First-principles data

r²SCAN+rVV10 predicts that magnesium- and niobium-codoped wurtzite GaN, with 8.33% and 4.17% of cation sites occupied, respectively (fully relaxed Ga₄₂Mg₄Nb₂N₄₈ supercell, one special quasi-random structure) (remark: not checked against measurements) has a c-axis longitudinal acoustic velocity with piezoelectric stiffening of 7.88 km s⁻¹.

DFT (r2SCAN) gives wurtzite ZnO with Mg on 16.7% of the cation sites ((0001) film at 0% biaxial strain, one quasi-random Zn40Mg8O48 cell) (remark: not checked against measurements) a c-axis longitudinal acoustic velocity with piezoelectric stiffening of 6.65 km s⁻¹.